inverse spinel Ga₂MgO₄ [Imma], -2.4% uniaxial deformation along [010] | PBE (remark: doubtful) | orientationally averaged effective hole mass (harmonic average) 1.636 m0